Simulation summary

- ordered CoGa0.5Al0.5 (110) (space group P4/mmm), film 4.0 angstroms in thickness: DFT (LDA) calculated band gap 0.00 eV